| crystal | space group | case | method | result |
|---|---|---|---|---|
| (101)-oriented tetragonal P4Ta surface | P4/mmm | 8.1 Å film | r²SCAN | workfunction 4.69 eV |
| MoW3Te8 | - | sheet | PET-OMat-S (machine-learned potential) | formation energy from the elements -0.14 eV per atom |
| CdZnGe2O6 | R3 | - | GGA-PBE | directionally averaged hole effective mass (harmonic mean) 2.939 m_e; arithmetic mean of the Voigt and Reuss shear moduli 42.94 GPa; Young's modulus (Voigt–Reuss–Hill average) 112.2 GPa; elastic stiffness constant C11 275.4 GPa; elastic stiffness constant C12 114.6 GPa; elastic stiffness constant C13 32.22 GPa |
| Ge2SSe | P21/m | - | rev-vdW-DF2 | lattice constant a 4.357 Å; unit-cell edge length b 3.789 Å; unit cell dimension c 10.75 Å; mass per unit volume 4.796 g/cm³; average distance from each atom to its closest neighbor 2.495 Å; conventional-cell β 90.63 ° |